Simulation summary

Formula; System; Theory; Remark; Result
Ga₂O₃ in the amorphous phase; "O atom (of a hydroxyl; neighbours Ga at 1.94 Å (which has 5 O), Ga at 1.97 Å (5 O); H at 0.968 Å; 0.97 Å from the defect) at interstitial H (charge +1; as a hydroxyl; nearest metals Ga at 2.4 Å, Ga at 2.5 Å, Ga at 3.0 Å, Ga at 3.3 Å and Ga at 3.4 Å), broadening of 1 eV, energy axis shifted so the ZnO peak matches experiment"; r²SCAN with half a core hole; "not checked against measurements; a learned potential made the glass"; "peak cross-section of the O K-edge absorption (1st of 2 peaks) 1.31 Mb; peak cross-section of the O K-edge absorption (2nd of 2 peaks) 1.10 Mb"
gas-phase dissociation MnCp(NH2)⁺ → Mn(NH2) + Cp⁺; -; ωB97M-V//ωB97X-D3(BJ); "not checked against measurements; a ground state's spin is unsure"; dissociation energy at 0 K 4.50 eV
gas-phase negative ion formation via e⁻ + RhFCl → RhCl + F⁻; -; B2GP-PLYP-D3(BJ)//ωB97X-D3(BJ); not checked against measurements; thermochemical threshold energy at 0 K 0.54 eV
gas-phase reaction MoCl5 + Si(OH)(OSiH3)3 → Mo(OSi(OSiH3)3)Cl4 + HCl; "second reactant: a molecular model of a lone silanol; surface modeled: silica"; r²SCAN-D4//ωB97X-D3(BJ); not checked against measurements; activation enthalpy at 298 K (from separated reactants, doublet path) -10.7 kJ/mol
single gas-phase pair of neutral Mn and Hf atoms; Φ = V/VC, with VC the bare-nucleus Coulomb repulsion, lowest electronic state found; scalar-relativistic r²SCAN; "not checked against measurements; lacks spin-orbit coupling, which matters here"; "screening function (1 Å apart) 0.00454; screening function (1.1 Å apart) 0.00291; screening function (1.2 Å apart) 0.00182; screening function (1.3 Å apart) 0.00109; screening function (1.4 Å apart) 0.000619; screening function (1.5 Å apart) 0.000328"
AlCl₃ at the OH-terminated Si(111) surface, one OH per topmost Si; non-dissociative adsorption, θ = 0.87 nm⁻²; rev-vdW-DF2//r²SCAN+rVV10; "not checked against measurements; an idealized termination; counts from the monomer, though the vapour can be largely dimers"; adsorption energy (negative if bound) -1.79 eV
cubic-derived (Fm-3m) ZrO₂ (111) film with 4 layers of metal ions and vacuum on both sides; adsorbates: none, symmetry: constrained; LDA on r²SCAN+rVV10 geometries; not checked against measurements; energy of the crystal that it was cut from relative to the bulk monoclinic (P21/c) phase 94.9 meV per cation
V adatom on a free-standing 1H-MoSe₂ monolayer containing a single top-layer Se vacancy; relaxed adsorption geometry, approach from above; r²SCAN+rVV10; this method missed its lab check; height above the sheet's mid-plane 1.87 Å
polar-oriented Al₀.₂₅Ga₀.₇₅N with Si₃N₄ overlayers; "interstitial H (charge -1; 0.9 Å into the amorphous Si3N4 from the interface at the metal face (0001) of Al0.25Ga0.75N; nearest its centre are H at 0.0 Å, Si at 1.5 Å and H at 2.1 Å) in a stack"; PBEsol on HSE06 geometries; "atoms' shifts narrowly missed their lab check; one small model of the interface; a bond of the stack has broken"; initial-state Si 2p binding-energy shift caused by the defect (one atom 3.5 Å from the defect's centre) -0.64 eV
NH₂/NH-terminated β-Si₃N₄(0001) (6.0 NH₂ nm⁻², 6.0 NH nm⁻²); band of the free N-H stretch of hydrogen-bonded NH2 bonded to Hf and Si (one mode per cell) at the reacting site after the step N-HfCl3* + NH3 → N-HfCl2(NH2)* + HCl (earlier: HfCl4 binds at N-H and loses Cl as HCl), cell area 1.5 nm²; rev-vdW-DF2; the product may have lower forms; mean length of the stretching bonds 1.030 Å
two H on one O site, (2H)_O, in amorphous InGaZnO₄ with a low density of 5.24 g/cm³; site average, EF at the conduction-band edge, referenced to ½O₂ and ½H₂; r2SCAN meta-GGA; "a learned potential made the glass; not checked against measurements"; "formation energy (charge +2) 2.78 eV; formation energy (charge 0) 3.84 eV"
hafnon (HfSiO₄); defect pair of an O vacancy and an O vacancy, charge +1, spin 1/2, about C2v symmetry, nucleus: Hf with 7 O at 2.03 to 2.25 Å, 3.67 Å from the atom with the most spin, mean of 2 alike; DD-PBE0 on HSE06 geometries; -; net spin on the atom (in its Voronoi cell) 0.099 electrons